Computed values

β-gallium oxyhydroxide(010) surface / r2SCAN meta-GGA / specific surface energy: 0.71 J/m^2
famatinite-type Cu3SbSe4(102) surface / r2SCAN meta-GGA / specific surface energy: 0.29 J/m^2
thulium gallium nitride Tm3GaN (space group Pm-3m), (310) surface plane / r2SCAN meta-GGA / specific surface energy: 1.49 J/m^2
hafnium zirconium nitride Hf2ZrN2 (space group R-3m), (01-18) surface plane / r2SCAN meta-GGA / specific surface energy: 2.12 J/m^2
NiCeTeO6(110) surface (space group P42nm) / r2SCAN+U / specific surface energy: 1.01 J/m^2
Pd2CuBe (space group P4/mmm), (110) surface / r2SCAN meta-GGA / specific surface energy: 1.76 J/m^2
radium hafnium titanium oxide Ra4Hf3TiO12 (space group P4/mmm), (101) surface plane / r2SCAN meta-GGA (remark: perhaps lowered by a distortion) / specific surface energy: 1.28 J/m^2
Ca2Al2O5 (space group Ima2), (310) surface / r2SCAN+rVV10 (remark: may be polar) / specific surface energy: 1.84 J/m^2
Ti4SiN2(131) surface (space group Cmcm) / r2SCAN meta-GGA / specific surface energy: 2.02 J/m^2
SnAg2Te2Se(100) surface (space group Cmc21) / r2SCAN+rVV10 / specific surface energy: 0.24 J/m^2
thallium vanadium oxide TlV3O8 (space group P21/m), (10-2) surface plane / r2SCAN meta-GGA / specific surface energy: 0.27 J/m^2
Tl2SeBr2Cl4(301) surface (space group I4/m) / r2SCAN meta-GGA / specific surface energy: 0.09 J/m^2
lithium yttrium borate(10-1) surface (space group P21/c) / r2SCAN meta-GGA / specific surface energy: 0.83 J/m^2
magnesium osmium oxide Mg3OsO6 (space group R-3), (12-32) surface plane / r2SCAN meta-GGA / specific surface energy: 1.25 J/m^2
intermetallic PaPt2Al(10-12) surface (space group P63/mmc) / r2SCAN meta-GGA / specific surface energy: 1.68 J/m^2
potassium scandium telluride KScTe2 (space group R-3m), (10-17) surface plane / r2SCAN meta-GGA / specific surface energy: 0.33 J/m^2
intermetallic Ni3InGa2(0001) surface (space group P6/mmm), without spin polarization / GGA-PBEsol / specific surface energy: 1.53 J/m^2
intermetallic Ta6Mo5Ir(100) surface (space group Immm) / r2SCAN meta-GGA / specific surface energy: 2.98 J/m^2
intermetallic Sc4Ni2In5(001) surface (space group P2/m), without spin polarization / r2SCAN meta-GGA / specific surface energy: 1.11 J/m^2
yttrium copper silicide YCu4Si2 (space group Cmmm), (131) surface plane / r2SCAN meta-GGA / specific surface energy: 1.49 J/m^2
intermetallic LaIn3(100) surface (space group Pm-3m) / r2SCAN meta-GGA / specific surface energy: 0.81 J/m^2
scandium nickel phosphide ScNi8P2 (space group C2/m), (001) surface plane, without spin polarization / r2SCAN meta-GGA / specific surface energy: 2.04 J/m^2
molybdenum triboride(01-12) surface (space group R-3m) / r2SCAN meta-GGA / specific surface energy: 2.77 J/m^2
Ta2Co3Si (space group P63/mmc), (10-13) surface / r2SCAN meta-GGA / specific surface energy: 2.85 J/m^2